rev-vdW-DF2 gives an ordered monolayer of the amine C4H11N (R-NH2 → RNH2*, R = butyl) on bare tetragonal SrTiO3(001), TiO2-ended (areal density 4.95 nm⁻², 3-molecule supercell) (remark: not checked against measurements) an energy of reaction per attached molecule starting from the unfunctionalised substrate and the gas (negative if downhill) of -1.29 eV and a monolayer formation energy per unit area from the uncoated surface and the gas (negative if favourable) of -6.4 eV/nm².